Al2CuO4 spinel | SCAN | site-resolved spin magnetic moment of Cu: 0.70 μ_B